Calculated properties

Compound	Symmetry	System	Functional	Remark	Result
triclinic niobium titanium tin sulfide Nb2TiSnS8	P-1, no. 2	-	DFT-r2SCAN	-	electronic density of states near the Fermi level (within about 0.4 eV) 0.420 states/eV per atom
monoclinic ordered Zn2Ta0.5Nb0.5N3	C2, no. 5	-	DFT-PBEsol	-	static dielectric constant κ 31.8
orthorhombic La4Cu2LiZnSi4	Imm2, no. 44	-	HSEsol	-	electronic density of states near the Fermi level (within about 0.4 eV) 0.412 states/eV per atom
orthorhombic intermetallic NbRuRhPt	Pmmm, no. 47	-	r²SCAN+SOC	-	enthalpy of formation -0.55 eV atom⁻¹
orthorhombic Ga3AsS2	Immm, no. 71	-	SevenNet-0 (machine-learned potential)	doubtful: it relaxed to a cell whose proportions differ from the given one's by over 8%; without LO-TO splitting	highest-frequency Γ mode without LO–TO splitting 240 cm^-1
MgCo5	P-62m	on the lattice of MgRh5	DFT (LDA)	doubtful: a control may not isolate what it is meant to, or may not be quite as described	total magnetic moment per atom 1.35 Bohr magnetons per atom
monoclinic strontium calcium cadmium selenide SrCa4CdSe6	C2/m, no. 12	-	optB88-vdW	doubtful: it includes the strain energy of another functional's geometry	enthalpy of formation -1.88 eV atom⁻¹
rhombohedral ScSb3Se2Te4	R3m, no. 160	-	r²SCAN+SOC	doubtful: it includes the strain energy of another functional's geometry	enthalpy of formation -0.52 eV atom⁻¹
tetragonal Cs2BiOF5	I4mm, no. 107	-	SevenNet-l3i5 (machine-learned potential)	-	elastic stiffness coefficient c44 5.29 GPa; Poisson's ratio from the Hill-averaged bulk and shear moduli 0.304; vL (polycrystal) 1.966 km s⁻¹; aggregate shear-wave velocity VS 1.044 km s⁻¹; elastic-constant Debye temperature TD 120.0 K
tetragonal strontium rhodium arsenide SrRh2As2	I4/mmm, no. 139	-	AM05	-	electronic density of states near the Fermi level (within about 0.2 eV) 0.619 states/eV per atom
In3Al3P2Sb4	P3m1	at 1.5 GPa	DFT-r2SCAN	-	V/N 28.3 Å³ per atom
monoclinic ordered Ba1.5Sr0.5ZnPSb	Pm, no. 6	-	MGGAC	-	hole eff. mass (directional harmonic avg.) 0.284 m_e
trigonal PtSeTe	P-3m1, no. 164	[1-100] axis strained uniaxially by -2.25%	HSE06+D3(BJ)	-	V/N 20.8 Å³ per atom
GaAl2N3	I-4m2	-1% biaxial strain in the (001) plane	PET-OMat-S+D3(BJ) (machine-learned potential)	-	V/N 10.7 Å³ per atom
TaPtCu4	F-43m	-	PET-OMat-S (machine-learned potential)	-	vL (polycrystal) 4.652 km s⁻¹; aggregate shear-wave velocity VS 2.448 km s⁻¹; elastic-constant Debye temperature TD 345.9 K
NiAs-type scandium monotelluride	P63/mmc, no. 194	+2% (11-20) biaxial strain	DFT (LDA)	without LO-TO splitting	highest-frequency Γ mode without LO–TO splitting 228 cm^-1
rhombohedral Al2B5N6P	R3m, no. 160	-	DFT-PBEsol	-	elastic stiffness coefficient c33 643.5 GPa; elastic stiffness coefficient c44 131.6 GPa; Poisson's ratio from the Hill-averaged bulk and shear moduli 0.251; HV (empirical estimate) 22.68 GPa; vL (polycrystal) 11.65 km s⁻¹; aggregate shear-wave velocity VS 6.719 km s⁻¹
tetragonal intermetallic BaMg2Cu2	I4/mmm, no. 139	-	PET-OMat-S (machine-learned potential)	-	incompressibility 37 GPa
In6P5As	C222	-	DFT-r2SCAN	-	lowest Γ-point phonon frequency excluding acoustic modes (imaginary reported as negative) 60.68 cm^-1; orientation-averaged phonon thermal conductivity at 300 K 41.04 W m-1 K-1; Tr(κL)/3 at 300 K with zero isotopic mass variance 41.25 W m-1 K-1
tetragonal intermetallic MgZr2Cu	P4mm, no. 99	-	MS-B86bl	-	enthalpy of formation -0.09 eV atom⁻¹
SrClI	Pnma	-	rVV10	-	lowest Γ-point phonon frequency excluding acoustic modes (imaginary reported as negative) 60.77 cm^-1
orthorhombic lanthanum gallium aluminum germanide La2GaAl2Ge	Amm2, no. 38	-	HISS	-	calculated electronic band gap 0.00 eV
orthorhombic ordered GeS0.25Se0.5Te0.25	Cmmm, no. 65	-	SevenNet-0 (machine-learned potential)	-	enthalpy of formation -0.16 eV atom⁻¹
monoclinic CsKLi2ZrS4	P2, no. 3	-	DFT-r2SCAN	-	enthalpy of formation -1.62 eV atom⁻¹